DFT results

According to r²SCAN, ScZrNi2Sn2 (R3m, rhombohedral) has a total magnetic moment per atom of 0.00 μB per atom.

According to r²SCAN, CeTiGe (I4/mmm) has a K0 of 73 GPa.

According to r²SCAN, BaMg11Au (C2/m, monoclinic) has a plasma frequency anisotropy ωp,mid/ωp,max along the principal axes of 0.83, a total solar absorptance of a smooth, flat surface of 21 %, a daylight transmittance at a film thickness of 10 nm of 25 %, a plasmonic quality factor −ε1/ε2 at 633 nm of 1.32, a reflectance at 633 nm of 79 % and a reflectance difference between polarizations at 633 nm of 2 points.

According to r²SCAN, a Mg6Au(100) slab (Cmcm, orthorhombic) has a surface energy σ of 0.87 J/m2.

At the r²SCAN+rVV10 level, Ta6Nb3Te2S3 (P21/m) shows a volume per atom of 18.8 Å³/atom.

According to r²SCAN+rVV10, from the Fermi surface, RbNbSe3 (Cmc21, orthorhombic) has an average Drude plasma frequency of 0.47 eV.

According to HSE, SnV2O6 (P42/mnm, tetragonal) has a calculated minimum direct band gap of 2.62 eV.

At the HSE06 with independent particles, at long wavelengths level, bismuth(III) oxide (Bi2O3) (Pccn, orthorhombic) (wavelength: 589) shows a n(0) (HSE06, IPA) of 2.11 and a long-wavelength birefringence in the independent-particle approximation with HSE06 bands of 0.104. As measured, Bi2O3 (monoclinic, P21/c) has a refractive index of 2.45 (at 589 nm, only one index listed).

At the r²SCAN+U level, layered LCO (R-3m, rhombohedral) shows a total magnetic moment per atom of 0.00 μB per atom.

At the r²SCAN+rVV10 level, Hf2Pt3 (I4/mmm) shows a K0 of 209 GPa.

According to r²SCAN, cubic vanadium mononitride has a formation energy per atom of -1.22 eV atom⁻¹. In experiments on it, the formation enthalpy is -52 kcal/mol (298 K).

According to r²SCAN+rVV10, Ti4NiBi2 (I4/mcm, tetragonal) has a theoretical density of 8.27 g/cm^3, a formation energy ΔEcp relative to the most competing phases of -52 meV atom⁻¹, an atomization energy per atom of 4.59 eV atom⁻¹ and a D(EF) of 0.42 per eV per atom.